Calculated properties

1. chlorine loss from adsorbed SiCl2I (SiCl2I* → SiClI* + Cl*) on the Si/Ti-terminated C54-TiSi2(131) slab with bulk axes a < b < c: RPBE//rev-vdW-DF2 (remark: not checked against measurements) reaction energy E_rxn, non-interacting separate adsorbates -1.16 eV
2. dissociation of MoO2Cl* into MoO2* and Cl* on Si-terminated hexagonal MoSi2(10-11): r2SCAN+rVV10//rev-vdW-DF2 (remark: this method puts whole depositions too far uphill) reaction energy E_rxn, non-interacting separate adsorbates -0.07 eV
3. clean Si0.5Ge0.5(001)-(2×1) at the in-plane lattice constant of Si (−2.0% strain), reaction B (adatom) + Si (top layer) → B (top layer) + Si (adatom) (an adatom's exchange into the top layer), 2.36 nm² cell: r2SCAN+rVV10 (remark: not checked against measurements; one random arrangement of the alloy) reaction energy (ΔE_rxn) -0.36 eV, reaction energy to the product at the most stable site found -0.56 eV
4. decomposition of surface-bound CH2CH2OH to surface-bound CH2CHOH and hydrogen adatom on Ir(111): RPBE//rev-vdW-DF2 (remark: not checked against measurements) reaction energy E_rxn, non-interacting separate adsorbates -0.06 eV
5. bare tungsten(110), reaction HexSH → C6H13S* + H* (by C-H scission; HexSH = hexanethiol), 1.13 nm² cell: RPBE//r2SCAN+rVV10 (remark: not checked against measurements) E(adsorbed products) − E(separated reactants), with the surface annealed -0.69 eV
6. dissociation of adsorbed CN into C and N adatoms on the Al-terminated RuAl(100) surface: optB88-vdW//rev-vdW-DF2 (remark: not checked against measurements) reaction energy E_rxn, non-interacting separate adsorbates 0.76 eV
7. borophosphosilicate glass with three B and two P to 14 Si (modelled as Si28B6P4O75), reaction Si-O + H2O → Si-OH + H-O of one molecule with one Si-O bond, at one 1.61 Å bond picked as typical, with the attacked Si bonded to 4 O, and the leaving O to 2 Si at an angle of 144° to the bond: PBE0-D3(BJ) on r2SCAN+rVV10 geometries (remark: the same calculation in r2SCAN+rVV10 missed its lab check on reaction energies; the glass is a bond-switching model) E(product) − E(empty glass) − E(free molecule) 0.63 eV
8. reaction Mo(Cp)* + H* → Mo* + CpH* on Si-terminated Mo3Si(110): r2SCAN+rVV10//rev-vdW-DF2 (remark: this method puts whole depositions too far uphill) reaction energy E_rxn, non-interacting separate adsorbates 1.87 eV